| compound | symmetry | system | expt. | method | remark | E$_{form}$ [eV atom⁻¹] |
|---|---|---|---|---|---|---|
| GST124 | R3m, No. 160 | two-dimensional structure, 1 layer thick | - | DFT (LDA) | doubtful: it includes the strain energy of another functional's geometry | -0.04 |
| lithium bismuthate | R$\bar{3}$, No. 148 | - | - | PBEsol+D3(BJ) | doubtful: it includes the strain energy of another functional's geometry | -1.33 |
| MgSiP2 | R-3m | - | - | PET-OMat-S (machine-learned potential) | - | -0.23 |
| rhombohedral lanthanum aluminate | - | - | formation enthalpy -3588 kJ/mol for La2Al2O6 (298 K) | LAK | - | -3.67 |